{"compound": "TbRuB2", "space_group": "#62", "method": "GGA-PBE", "D_calc [g/cm^3]": 9.28, "ΔE vs. competing phases [meV atom⁻¹]": -7, "electronic density of states at the Fermi level N(EF) [per eV per atom]": 0.72}
{"compound": "ReBe3", "space_group": "#194", "method": "GGA-PBE", "D_calc [g/cm^3]": 9.11, "E_coh per atom [eV atom⁻¹]": 4.83, "electronic density of states at the Fermi level N(EF) [per eV per atom]": 0.44}
{"compound": "SrAg2SiS4", "space_group": "I222", "method": "an optimally tuned hybrid (PBE-based, with a spin-orbit correction)", "computed difference between the minimum direct gap and the fundamental gap with the optimally tuned hybrid functional [eV]": 0.43}
{"compound": "TiSi2S4Br3", "space_group": "#74", "method": "r²SCAN", "remark": "the magnetic order is undecided", "maximum atomic magnetic moment μ_max [μ_B]": 0.07, "saturation magnetisation μ_0M_s [T]": 0.00, "magnitude of the spin polarization at the Fermi level [%]": 33, "energy gain of the FM state over the most stable alternative spin configuration [meV per magnetic atom]": 3}
{"compound": "NaAg2SI", "space_group": "#127", "method": "r2SCAN+rVV10", "magnetization M [μB per atom]": 0.00}
{"compound": "K3Fe2S4", "space_group": "P21/m", "method": "r²SCAN", "magnetization M [μB per atom]": 0.00}
{"compound": "SrSi2O5", "space_group": "#31", "method": "r²SCAN", "formation energy from the elements [eV atom⁻¹]": -3.15}
{"compound": "dicobalt phosphide", "space_group": "#225", "method": "GGA-PBE", "magnetization M [μB per atom]": 0.00}
{"compound": "GePO2F5", "space_group": "I212121", "method": "r²SCAN", "computed minimum direct energy gap [eV]": 4.92}
{"compound": "MnCr2VSe6", "space_group": "#148", "method": "r²SCAN", "maximum atomic magnetic moment μ_max [μ_B]": 4.16, "saturation magnetisation μ_0M_s [T]": 0.67, "magnitude of the spin polarization at the Fermi level [%]": 100, "energy gain of the FM state over the most stable alternative spin configuration [meV per magnetic atom]": 16}
{"compound": "MnHfO4", "space_group": "#13", "method": "r2SCAN+U", "maximum atomic magnetic moment μ_max [μ_B]": 2.53, "saturation magnetisation μ_0M_s [T]": 0.00, "energy gain of the FM state over the most stable alternative spin configuration [meV per magnetic atom]": -22}
{"compound": "antimony arsenide", "space_group": "#160", "method": "r2SCAN+rVV10", "formation energy from the elements [eV atom⁻¹]": -0.01}
{"compound": "ThNi3Pt2", "space_group": "#191", "method": "r²SCAN", "atomic volume [Å³/atom]": 15.6}
{"compound": "IrB", "space_group": "Pm-3m", "method": "GGA-PBE", "magnetization M [μB per atom]": 0.00}
{"compound": "ZrVSb", "space_group": "I4/mmm", "method": "GGA-PBEsol", "computed electronic band gap [eV]": 0.00}
{"compound": "Co2PtBe2", "space_group": "I4/mmm", "method": "r²SCAN", "ΔE vs. competing phases [meV atom⁻¹]": 77, "electronic density of states at the Fermi level N(EF) [per eV per atom]": 0.58}